## GaInNAs (R3m, No. 160)
MACE-MPA-0 (machine-learned potential) results
volume per atom: 19 Å3/atom

## Hf4C3N (Pm-3m)
GGA-PBE results
DOS near E_F (about ±0.2 eV): 0.172 states/eV per atom
VRH shear modulus G: 193.9 GPa
Young's modulus (Voigt–Reuss–Hill average): 462.1 GPa
stiffness matrix element C11: 533.4 GPa
stiffness matrix element C12: 107.7 GPa
stiffness matrix element C44: 182.3 GPa

## Al3Cd10V2 (Pnnm, No. 58)
GGA-PBE results
formation energy: 0.2 eV/atom

## La2CuS4 (I4/mmm)
GGA-PBEsol results
DOS near E_F (about ±0.2 eV): 0.189 states/eV per atom

## AlN (Fm-3m, No. 225)
GW (G0W0 from PBE) results
theoretical bandgap energy: 6.1 eV
expt.: AlN (P63mc): band gap 6.1 eV (direct)

## Mn4NiZn5 (Cmmm), +3% biaxial strain in the (001) plane
PET-OMat-S (machine-learned potential) results
volume per atom: 14 Å3/atom

## MnTe (P63/mmc, No. 194), +2.25% shear, axes [11-20] and [0001]
GGA-PBEsol results
total magnetic moment per atom: 0.0 μB/atom

## WSiC2 (P63mc, No. 186), -4.5% uniaxial deformation along [0001]
GGA-PBE results
DOS near E_F (about ±0.2 eV): 0.473 states/eV per atom
elastic strain energy: 29.99 meV per atom
stress along the uniaxial loading direction (positive for tension): -17.71 GPa